{"formula": "SnRh2Ti", "sg": "I4/mmm, tetragonal", "case": "(100) slab, slab thickness = 6.1 Å", "xc": "r²SCAN+SOC", "WF [eV]": 4.31}